Calculated properties

According to r²SCAN, amorphous Ga₂₆Ge₆Si₆Se₆₂ (remark: a learned potential made the glass) has a DC dielectric constant of 9.32. According to r2SCAN with HSE06's shift, amorphous Si74Sr26 oxide (remark: a learned potential made the glass) has a calculated optical band gap (Tauc) of 6.48 eV and an index of refraction (n) for 633 nm light of 1.561. At the r²SCAN level, amorphous (SiO₂)₀.₈₂₉(CaO)₀.₁₃₅(B₂O₃)₀.₀₃₆ (remark: a learned potential made the glass) shows a DC dielectric constant of 4.80. At the r2SCAN+rVV10 level, amorphous Si60H27N13 at 1.966 g/cm³ (remark: a learned potential made the glass) shows a tensile modulus of 72.2 GPa, an average number of nearest neighbors per atom of 3.77, an average nearest-neighbor bond length of 2.197 angstrom, an energy of formation of -0.0549 eV atom⁻¹ and a pressure (p) of -1.6 GPa. At the r2SCAN+rVV10 level, amorphous (SiO₂)₀.₈₄₄(B₂O₃)₀.₁₅₆ (remark: a learned potential made the glass) shows a density ρ of 2.086 g/cm3, a tensile modulus of 47.4 GPa, an average cation coordination number of 3.72, an average nearest-neighbor bond length of 1.565 angstrom and an energy of formation of -2.85 eV atom⁻¹. At the r²SCAN level, amorphous Si45Al37La18 oxide (remark: a learned potential made the glass) shows a DC dielectric constant of 8.97. According to r2SCAN with HSE06's shift, amorphous Si24Ge16S44Se16 (remark: a learned potential made the glass) has an index of refraction (n) for 1550 nm light of 2.305. At the r2SCAN+rVV10 level, amorphous Ge₃₈Te₃₉Se₂₃ (remark: a learned potential made the glass) shows a density ρ of 5.048 g/cm3, a tensile modulus of 21.4 GPa, an average number of nearest neighbors per atom of 2.78, an average nearest-neighbor bond length of 2.569 angstrom and an energy of formation of -0.0325 eV atom⁻¹. At the r²SCAN level, amorphous Si66B29Ca5 oxide (remark: a learned potential made the glass) shows a DC dielectric constant of 3.87. At the r²SCAN level, Fe₅₇Ni₁₂Si₁₇B₁₄ glass (remark: a learned potential made the glass) shows a density ρ of 6.951 g/cm3, an average number of nearest neighbors per atom of 11.9, an average nearest-neighbor bond length of 2.476 angstrom and an energy of formation of -0.0810 eV atom⁻¹. At the r²SCAN level, amorphous Sn62Ga28Al10 oxide (remark: a learned potential made the glass) shows a DC dielectric constant of 13.6. According to r2SCAN+rVV10, amorphous (Al₂O₃)₀.₈₇(La₂O₃)₀.₁₃ (remark: a learned potential made the glass) has a density ρ of 3.699 g/cm3, a tensile modulus of 129 GPa, an average cation coordination number of 4.83, an average nearest-neighbor bond length of 1.937 angstrom and an energy of formation of -3.30 eV atom⁻¹. According to r²SCAN, Fe₅₉Zr₁₉Y₈Si₁₄ glass (remark: a learned potential made the glass) has a density ρ of 6.598 g/cm3, an average number of nearest neighbors per atom of 12.2, an average nearest-neighbor bond length of 2.786 angstrom and an energy of formation of -0.108 eV atom⁻¹. According to r2SCAN with HSE06's shift, amorphous (ZnO)₀.₅₇₁(Al₂O₃)₀.₂₂₁(Ga₂O₃)₀.₂₀₇ (remark: a learned potential made the glass) has an index of refraction (n) for 633 nm light of 1.825. According to r2SCAN with HSE06's shift, Si-Zr-Ba-O-N glass (cation ratio Si:Zr:Ba = 79:14:7, N/(N+O) = 0.77) (remark: a learned potential made the glass) has a calculated optical band gap (Tauc) of 3.45 eV and an index of refraction (n) for 633 nm light of 2.074. According to r2SCAN with HSE06's shift, amorphous As₃₇Te₂₄Se₃₉ (remark: a learned potential made the glass; this method failed a lab check: Tauc gap, between like materials) has a calculated optical band gap (Tauc) of 1.10 eV.